compound & space group & method & shear modulus μ [GPa] & Young's modulus [GPa] \\
\hline
Hf3Ni4Be2Si2 & Immm & r²SCAN & 102 & 257 \\
tetragonal Nb2Re & I4/mmm & r²SCAN & 111 & 289 \\
hexagonal MnBeB & P-62m & GGA-PBE & 202 & 480 \\